formula & space group & case & theory & remark & result & measured \\
\hline
SrAl$_2$SnO$_6$ & No. 155 & - & mBJ & - & hole mass (harmonic mean over directions) 2.300 m_e & - \\
Pb$_3$Hg$_2$S$_3$Te$_2$ & No. 119 & with the lattice vectors of Cd$_3$Hg$_2$S$_3$Te$_2$ & r2SCAN meta-GGA & - & hole mass (harmonic mean over directions) 1.056 m_e & - \\
MgCd$_2$Zn$_2$O$_5$ & No. 1 & biaxially strained by -1% in the (001) plane & r2SCAN meta-GGA & doubtful & hole mass (harmonic mean over directions) 0.616 m_e & - \\
silver aluminum selenide & No. 156 & - & DFT-LDA & - & hole mass (harmonic mean over directions) 0.496 m_e & - \\
Ca$_3$CdO$_4$ & No. 47 & - & EV93 & doubtful & hole mass (harmonic mean over directions) 1.141 m_e & - \\
Pb$_3$CdSSe$_3$ & No. 44 & uniaxial ε_[100] = +2%, ε$_⊥$ = 0 & r2SCAN meta-GGA & - & hole mass (harmonic mean over directions) 0.257 m_e & - \\
beryllium telluride & No. 216 & biaxially strained by +0.8% in the (111) plane & r2SCAN meta-GGA & - & hole mass (harmonic mean over directions) 0.300 m_e; energy relative to the unstrained cell 1.280 meV/atom; mean in-plane stress, positive in tension 1.117 GPa & - \\
Cu$_2$InAlS$_2$Se$_2$ & No. 1 & pressurized to 4.5 GPa & DFT (PBEsol) & - & hole mass (harmonic mean over directions) 0.403 m_e & - \\
Sr2OTe & P4/nmm & at 6 GPa & DFT (PBEsol) & - & hole mass (harmonic mean over directions) 0.572 m_e; median energy of the optical transitions 5.620 eV & - \\
α-nitrogen & No. 205 & uniaxial ε_[110] = -3.6%, ε$_⊥$ = 0 & r2SCAN+D3(BJ) & doubtful & hole mass (harmonic mean over directions) 6.968 m_e & - \\
C$_{28}$H$_{12}$F$_4$N$_4$O$_2$S$_2$ & No. 2 & pressurized to 3 GPa & DFT-LDA & doubtful: the gap is so narrow that the bands may be inverted & hole mass (harmonic mean over directions) 0.849 m_e & - \\
15R-silicon carbide & - & +1.5% [11$\bar{2}$0]/[1$\bar{1}$00] shear strain & AK13 & - & hole mass (harmonic mean over directions) 0.749 m_e & unstrained SiC (4H, P63mc): hole mass 1 m_e (density-of-states) \\
CdBi$_2$S$_4$ & No. 166 & uniaxial ε_[1$\bar{1}$00] = +1.5%, ε$_⊥$ = 0 & rev-vdW-DF2 & - & hole mass (harmonic mean over directions) 1.076 m_e; energy relative to the unstrained cell 1.344 meV/atom; uniaxial stress, positive in tension 1.315 GPa & - \\
AlPS2Se2 & P1 & - & r2SCAN meta-GGA & - & hole mass (harmonic mean over directions) 0.956 m_e; shear modulus (Hill average) 16.27 GPa; Young's modulus (Hill average) 39.88 GPa; Poisson's ratio (Hill average) 0.226; longitudinal speed of sound in a polycrystal 3.837 km/s & - \\
Rb2Na2Li2SbP & Pm & - & rev-vdW-DF2+U & - & hole mass (harmonic mean over directions) 1.421 m_e & - \\
TiGeO$_4$ & No. 141 & with the lattice vectors of ZrGeO$_4$ & DFT (PBEsol) & - & hole mass (harmonic mean over directions) 2.474 m_e; shear modulus (Hill average) 50.38 GPa; Young's modulus (Hill average) 130.4 GPa; elastic constant C11 156.8 GPa; elastic constant C12 23.78 GPa & - \\